Within DFT (PBE), monoclinic ordered Ge0.5Si2.5N4 [Pm, #6] (-2% biaxial strain in the (001) plane) is found to have a calculated VBM–CBM gap of 4.22 eV. Within r2SCANh, rhombohedral ordered Cd0.4Zn0.6S0.6Se0.4 [R3m, #160] (-3% uniaxial strain along [0001]) is found to have a calculated VBM–CBM gap of 2.44 eV. Within WC, MnS [P63/mmc] is found to have a calculated VBM–CBM gap of 0.00 eV. monoclinic AlP2N3 [C2/m, #12] (+1% biaxial strain in the (001) plane, other dimensions held) was studied in rev-vdW-DF2, where its calculated VBM–CBM gap equals 0.00 eV. rhombohedral ordered NaTa0.5Nb0.5S3 [R3, #146] was studied in WC, where its calculated VBM–CBM gap equals 0.98 eV. rhombohedral H2SnMoO6 [R-3, #148] was studied in GW (G₀W₀@PBE), where its calculated VBM–CBM gap equals 2.56 eV. Within PBEsol+D3, rhombohedral ordered Mg0.125Zn0.875O [R3m, #160] is found to have a calculated VBM–CBM gap of 0.96 eV. Within r2SCAN0, O3-NiO2 is found to have a calculated VBM–CBM gap of 3.45 eV. monoclinic WRe2SnTe8 [Pm, #6] (at 8 GPa) was studied in r2SCAN meta-GGA, where its calculated VBM–CBM gap equals 0.00 eV. rhombohedral CrF3 [R-3c, #167] (spins ferromagnetic) was studied in HSE06 hybrid DFT, where its calculated VBM–CBM gap equals 4.11 eV. Within LDA (VWN), monoclinic MoReC2Te2 [P2/m, #10] (on the lattice of MoReC2Se2) is found to have a calculated VBM–CBM gap of 0.00 eV. α-quartz GeO2 [P3221] (+0.75% uniaxial strain along [1-100]) was studied in DFT (PBEsol), where its calculated VBM–CBM gap equals 3.36 eV. When unstrained GeO2 (hexagonal, quartz type, P3121) is measured, the band gap is 6.6 eV. orthorhombic CoCu [Pmmn, #59] (on the lattice of PtCu) was studied in DFT (PBEsol), where its calculated VBM–CBM gap equals 0.00 eV. As3GaN4 [P3m1] was studied in DFT (PBEsol) (remark: doubtful: the gap is so narrow that the bands may be crossed or inverted), where its calculated VBM–CBM gap equals 0.06 eV. Within DFT (PBE), cubic NaLaTi2O6 [Fm-3m, #225] is found to have a calculated VBM–CBM gap of 1.78 eV. Within WC, orthorhombic ordered Hg0.25Zn0.75S0.5Se0.5 [Amm2, #38] is found to have a calculated VBM–CBM gap of 0.82 eV.